DFT results

compound	symmetry	system	functional	electron work function [eV]
(010)-oriented LaN2 surface	C2/c	slab thickness = 4.1 Å	optPBE-vdW	2.60